a-Ti0.33Si0.67/Si (contact sample 4, dopant: Sn_Si, plane 2, site 2, NN: 4 Si) by HSE06 + spin-orbit coupling → impurity segregation energy from the bulk 0.04 eV, shift in the Schottky barrier for electrons -0.024 eV
a-Ni0.50Si0.50/Si (contact sample 4, dopant: Sb_Si, plane 4, site 3, NN: 4 Si) by r2SCAN (VASP, unrelaxed, cells: 4, spin orbit: False) → impurity segregation energy from the bulk -0.8 eV, shift in the Schottky barrier for electrons -1.083 eV
atom of boron inserted among 3 Ti and 5 Ge neighbours in a void of the amorphous Ti0.50Ge0.50 contact film on Ge (sample no. 2, site no. 1) by r2SCAN (VASP, relaxed) → impurity segregation energy from the bulk 0.3 eV, shift in the Schottky barrier for electrons 0.09 eV, dopant-induced volume change ΔV 6.41 Å³
Sn for Si in plane 3 (site 2, with 1 Ge and 3 Si as neighbours) at a contact of amorphous Ti0.33(Si,Ge)0.67 on Si0.5Ge0.5, sample 4 by HSE06 + spin-orbit coupling → impurity segregation energy from the bulk -0.09 eV, shift in the Schottky barrier for electrons 0.037 eV
Se for Ge in the film (site 3, with 4 Ti and 3 Si as neighbours) at a contact of amorphous Ti0.50(Si,Ge)0.50 on Si0.5Ge0.5, wide sample 3 by HSE06 (VASP, unrelaxed) → impurity segregation energy from the bulk -1.53 eV, shift in the Schottky barrier for electrons -0.049 eV
Si-site P at the junction of amorphous Ti0.33(Si,Ge)0.67 with Si0.5Ge0.5 (sample no. 2, layer 1, site no. 1, local environment: 2 Ge, 2 Si) by HSE06 + spin-orbit coupling → impurity segregation energy from the bulk -1.07 eV, shift in the Schottky barrier for electrons -0.250 eV
S for Si in plane 2 (site 4, with 1 Co and 4 Si as neighbours) at a contact of amorphous Co0.50Si0.50 on Si, sample 2 by r2SCAN (VASP, relaxed, cells: 2) → impurity segregation energy from the bulk -1.77 eV, shift in the Schottky barrier for electrons -0.450 eV, dopant-induced volume change ΔV 5.67 Å³
In for Si in plane 5 (site 3, with 4 Si as neighbours) at a contact of amorphous Ti0.50Si0.50 on Si, sample 8 by HSE06 + spin-orbit coupling → impurity segregation energy from the bulk -0.35 eV, shift in the Schottky barrier for electrons 0.785 eV
B_Ge at the a-Ti0.50(Si,Ge)0.50/Si0.5Ge0.5 contact (plane 5, site 3, 1 Ge + 3 Si neighbours, sample 4) by r2SCAN (VASP, unrelaxed, k points: 2) → impurity segregation energy from the bulk -0.19 eV, shift in the Schottky barrier for electrons 0.820 eV
substitutional Se on Si site 13 (6 Ti and 1 Si neighbors) in the film of the amorphous Ti0.50Si0.50/Si contact (sample 8) by r2SCAN (VASP, unrelaxed, k points: 2) → impurity segregation energy from the bulk -2.47 eV, shift in the Schottky barrier for electrons -0.025 eV
a-Zr0.50Si0.50/Si (contact sample 2, dopant: Sn_Si, plane 4, site 1, NN: 4 Si) by HSE06 + spin-orbit coupling → impurity segregation energy from the bulk 0.16 eV, shift in the Schottky barrier for electrons -0.029 eV
a-Ti0.50Si0.50/Si (contact sample 5, dopant: B_Si, plane 4, site 1, NN: 4 Si) by r2SCAN (our DFT code, on VASP's structure) → impurity segregation energy from the bulk -0.9 eV, shift in the Schottky barrier for electrons 0.570 eV
wide sample 3 of the contact of amorphous Ti0.50Si0.50 on silicon with Si replaced by Al at plane 5, site 3 (4 Si neighbours) by r2SCAN (VASP, unrelaxed) → impurity segregation energy from the bulk -0.71 eV, shift in the Schottky barrier for electrons 0.407 eV
substitutional C on Si site 1 (1 Ti and 4 Si neighbors) in layer 1 of the a-Ti0.50Si0.50/Si interface (sample 4) by HSE06 + spin-orbit coupling → impurity segregation energy from the bulk -0.56 eV, shift in the Schottky barrier for electrons 0.138 eV
a-Co0.50Si0.50/Si (contact sample 2, dopant: As_Si, plane 4, site 2, NN: 4 Si) by HSE06 + spin-orbit coupling → impurity segregation energy from the bulk -0.76 eV, shift in the Schottky barrier for electrons -1.06 eV
a-Ti0.50Si0.50/Si (contact sample 15, dopant: As_Si, plane 4, site 4, NN: 4 Si) by HSE06 + spin-orbit coupling → impurity segregation energy from the bulk -0.61 eV, shift in the Schottky barrier for electrons -0.817 eV
Sb in a void of the film (site 3, with 4 Ti, 3 Ge and 3 Si as neighbours) at a contact of amorphous Ti0.50(Si,Ge)0.50 on Si0.5Ge0.5, sample 17 by HSE06 + spin-orbit coupling → impurity segregation energy from the bulk -1.88 eV, shift in the Schottky barrier for electrons -0.014 eV
a-Ti0.33Si0.67/Si (contact sample 4, dopant: P_Si, plane 3, site 1, NN: 4 Si) by HSE06 + spin-orbit coupling → impurity segregation energy from the bulk -0.83 eV, shift in the Schottky barrier for electrons -0.805 eV
Al_Ge at the a-Ti0.62(Si,Ge)0.38/Si0.5Ge0.5 contact (plane 3, site 4, 3 Ge + 1 Si neighbours, sample 2) by r2SCAN (our DFT code, on VASP's structure) → impurity segregation energy from the bulk -0.48 eV, shift in the Schottky barrier for electrons 0.463 eV
a-Ni0.50Si0.50/Si (contact sample 1, dopant: As_Si, plane 4, site 1, NN: 4 Si) by HSE06 + spin-orbit coupling → impurity segregation energy from the bulk -0.56 eV, shift in the Schottky barrier for electrons -0.858 eV
Si-site C at the junction of amorphous Ti0.62(Si,Ge)0.38 with Si0.5Ge0.5 (sample no. 1, layer 3, site no. 2, local environment: 2 Ge, 2 Si) by r2SCAN (VASP, unrelaxed, k points: 4) → impurity segregation energy from the bulk -0.12 eV, shift in the Schottky barrier for electrons 0.05 eV
S_Ge at the a-Ti0.50(Si,Ge)0.50/Si0.5Ge0.5 contact (plane 5, site 3, 1 Ge + 3 Si neighbours, sample 4) by HSE06 + spin-orbit coupling → impurity segregation energy from the bulk -0.49 eV, shift in the Schottky barrier for electrons -0.572 eV
a-Mo0.33Si0.67/Si (contact sample 2, dopant: Sb_Si, plane 3, site 4, NN: 4 Si) by HSE06 + spin-orbit coupling → impurity segregation energy from the bulk -0.95 eV, shift in the Schottky barrier for electrons -0.491 eV
Ga for Ge in plane 3 (site 5, with 2 Ge and 2 Si as neighbours) at a contact of amorphous Ti0.50(Si,Ge)0.50 on Si0.5Ge0.5, wide sample 7 by r2SCAN (VASP, relaxed) → impurity segregation energy from the bulk -0.2 eV, shift in the Schottky barrier for electrons 0.199 eV, dopant-induced volume change ΔV -1.27 Å³
substitutional P on Si site 1 (1 Co and 3 Si neighbors) in layer 1 of the a-Co0.50Si0.50/Si interface (sample 2) by r2SCAN (VASP, relaxed) → impurity segregation energy from the bulk -0.92 eV, shift in the Schottky barrier for electrons -0.200 eV, dopant-induced volume change ΔV 0.102 Å³
sample 3 of the interface between amorphous Ti0.33(Si,Ge)0.67 and the underlying Si0.5Ge0.5 with As-for-Ge substitution in the film (site 3, adjacent to 4 Ti and 2 Si) by HSE06 + spin-orbit coupling → impurity segregation energy from the bulk -1.27 eV, shift in the Schottky barrier for electrons -0.106 eV
a-Mo0.33Si0.67/Si (contact sample 2, dopant: Sn_Si, plane 3, site 3, NN: 4 Si) by HSE06 + spin-orbit coupling → impurity segregation energy from the bulk -0.29 eV, shift in the Schottky barrier for electrons 0.132 eV
S for Si in plane 1 (site 3, with 6 Ti and 2 Si as neighbours) at a contact of amorphous Ti0.50Si0.50 on Si, sample 11 by r2SCAN (VASP, unrelaxed, k points: 2) → impurity segregation energy from the bulk -1.86 eV, shift in the Schottky barrier for electrons -0.034 eV
a-Ti0.33Si0.67/Si (contact sample 4, dopant: Sb_Si, plane 3, site 1, NN: 4 Si) by HSE06 + spin-orbit coupling → impurity segregation energy from the bulk -0.6 eV, shift in the Schottky barrier for electrons -0.754 eV
P for Si in plane 5 (site 1, with 4 Si as neighbours) at a contact of amorphous Hf0.50Si0.50 on Si, sample 2 by r2SCAN (VASP, unrelaxed, k points: 2, spin orbit: False) → impurity segregation energy from the bulk -0.21 eV, shift in the Schottky barrier for electrons -0.600 eV
a-Ni0.50Si0.50/Si (contact sample 4, dopant: Sn_Si, plane 3, site 3, NN: 4 Si) by r2SCAN (VASP, relaxed, k points: 4, spin orbit: False) → impurity segregation energy from the bulk -0.06 eV, shift in the Schottky barrier for electrons -0.03 eV, dopant-induced volume change ΔV 7.09 Å³
substitutional In on Si site 1 (2 Mo and 2 Si neighbors) in the film of the amorphous Mo0.33Si0.67/Si contact (sample 3) by HSE06 + spin-orbit coupling → impurity segregation energy from the bulk -2.23 eV, shift in the Schottky barrier for electrons -0.273 eV